First-principles data

When the gas-phase ligand exchange SiH2ICH2CH3 + Zn(C2H5)2 → SiH2(CH2CH3)2 + Zn(C2H5)I is calculated with ωB97X-D3(BJ), the reacting Si-I bond length in reactant 1 is 2.43 Å, the Mayer bond order (MBO) of the reactive Si–I bond in the first reactant is 1.11, the net charge on the Si atom in reactant 1 by Hirshfeld partitioning is 0.30 e, the Zn–C interatomic distance for the bond undergoing reaction in the second reactant is 1.96 Å, the BO_Mayer(Zn–C) of the reacting bond in reactant 2 is 0.97 and the net atomic charge of Zn in the second reactant from Hirshfeld analysis is 0.48 e.